Calculated properties

1. hydroxylated α-cristobalite SiO₂(101) (single silanols, 4.9 OH/nm²), band of the O-H stretch of hydrogen-bonded OH bonded to Si (one mode per cell) at the reacting site after the step O-H* + MoOCl4 → O-MoOCl3* + HCl, simulation cell of 1.6 nm²: r²SCAN+rVV10 (remark: the product may have lower forms) average length of the bonds undergoing the stretching vibration 0.967 angstrom, Cartesian force constant of the bonded pair projected onto the bond axis 46.2 eV/Å², hydrogen-bonded H···Cl separation 2.28 angstrom